| crystal | system | method | remark | ε∞,⊥ | ε∞,∥ |
|---|---|---|---|---|---|
| wurtzite GaN with Mg on 12.5% of the cation sites and Sn on 12.5% of the cation sites | stress-free, one quasi-random Ga36Mg6Sn6N48 cell | LDA | the same calculation in r2SCAN+rVV10 missed its lab check | 6.03 | 6.31 |
| Sr-doped wurtzite Zn0.67Mg0.33O with Sr on 16.7% of cation sites | stress-free, one quasi-random Zn24Mg16Sr8O48 cell | HSE06 | the same calculation in r2SCAN+rVV10 missed its lab check | 3.30 | 3.33 |
| wurtzite-type ZnO containing Sc at 12.5% of cation sites and charge-balancing cation vacancies at 6.25% of cation sites | stress-free, one quasi-random Zn39Sc6O48 cell | HSE06 | the same calculation in r2SCAN+rVV10 missed its lab check | 3.59 | 3.64 |